DFT-r2SCAN predicts that GeO₂ [No. 155] has a me* (∥ ab) of 0.54 m0 and an electron effective mass me* along the c direction of 0.41 m0.